Computed values

| Crystal | Space group | Case | Theory | Remark | Result |
|---|---|---|---|---|---|
| Ca-Au-In-Ga compound Ca2Au3InGa4 | P-4m2 | - | MS2 | - | density of states within about 0.4 eV of the Fermi level 0.385 states/eV per atom |
| HfPdAgAl | F-43m | (110) surface, 6.8 Å film | optB86b-vdW | - | work function 4.39 eV |
| Ga6P2AsSb3 | P1 | neutral gallium vacancy (site 6 of 6), 24 atoms per supercell | DFT-r2SCAN | - | mean outward shift of the defect site's first shell of neighbours -0.256 Å; largest shift of a host atom 0.360 Å |
| Hf2Ti2S5Se3 | P3m1 | vanadium on the hafnium site (site 1 of 2), sublattice concentration 1/8 | SevenNet-l3i5+D3(BJ) (machine-learned potential) | - | substitution energy 2.26 eV |
| LaCu7O12 (lanthanum copper oxide) | Im-3 | neutral oxygen self-interstitial, 40 atoms per supercell | DFT-r2SCAN | - | largest shift of a host atom 0.501 Å |
| CsK2Au2 | Cmc21 | (100) surface, 5.1 Å film | HSE12s | - | density of states within about 0.2 eV of the Fermi level 0.610 states/eV per atom |
| V2AuS4 (vanadium gold sulfide) | Imm2 | - | DFT-PBEsol | - | volume 18.2 Å³/atom |
| Zn3Mo2O9 (zinc molybdenum oxide) | P2_1/m | silver on the zinc site (site 3 of 3), sublattice concentration 1/6 | rVV10 | - | net spin moment of the cell 1.001 μB; largest spin moment on one atom 0.449 μB |
| TiSn3S6Se2 | C2 | - | DFT-HSE06 | - | computed widest gap near the Fermi level 0.967 eV; computed gap between filled and empty levels 0.967 eV |
| Mg5Zn3O8 | Pm | - | rigid-ion Morse (force field) | - | volume 11.9 Å³/atom |
| BaIrSbO6 | P312 | (11-20) facet, 8.0 Å thick film | r²SCAN+D3(BJ) | - | electron affinity 5.38 eV |
| MgCo2B2 (magnesium cobalt boride) | I4/mmm | (100) facet, 5.1 Å thick film | DFT-PBEsol | - | surface energy 2.84 J/m2 |
| CdHgS2 (cadmium mercury sulfide) | R-3m | gold on the mercury site, sublattice concentration 1/7 | DFT-r2SCAN | doubtful | net spin moment of the cell 0.333 μB; largest spin moment on one atom 0.046 μB |
| Sr4P2ClBr | P2/m | neutral phosphorus vacancy (site 2 of 2), 32-atom cell, μ_i = μ_i(pure element) | SevenNet-l3i5 (machine-learned potential) | - | formation energy 3.24 eV |
| Mg3CdZn2S6 (magnesium cadmium zinc sulfide) | Cm | - | MVS | - | computed widest gap near the Fermi level 3.326 eV; computed gap between filled and empty levels 3.326 eV |
| BaSc2Te4 (barium scandium telluride) | Cmcm | zirconium on the scandium site, sublattice concentration 1/8 | PET-OMAD-S+D3(BJ) (machine-learned potential) | - | substitution energy 1.07 eV |
| La4Sc4Ge4CN | Cmmm | - | BEEF-vdW | doubtful: it includes the strain energy of another functional's geometry | formation energy -1.01 eV/atom |
| Ga3AlAsSb3 | P1 | germanium on the antimony site (site 2 of 3), sublattice concentration 1/12 | r²SCAN+rVV10+SOC | doubtful: it includes the strain energy of another functional's geometry | substitution energy 0.70 eV |
| Y-Rh-Au compound Y5Rh2Au | Fmmm | cadmium on the gold site, sublattice concentration 1/4 | r²SCAN+SOC | doubtful: it includes the strain energy of another functional's geometry | substitution energy 1.26 eV |
| Mn-Rh-Ga compound MnRh3Ga2 | P-3m1 | (11-20) facet, 4.2 Å thick film | HSEsol | - | magnetic moment 0.85 μB/atom |
| gallium monoxide | Immm | - | DFT-HSE06 | - | volume 13.5 Å³/atom |
| CaPtGe (calcium platinum germanide) | P-62m | (10-10) facet, 18.2 Å thick film | DFT-HSE06 | - | computed band gap 0.00 eV |
| Pt-Au-Ag compound PtAuAg2 | P-6m2 | - | DFT (LDA) | - | computed band gap 0.00 eV |
| cadmium gallate | P-42m | zinc on the gallium site, sublattice concentration 1/8 | r²SCAN+D3(BJ) | - | substitution energy 3.42 eV |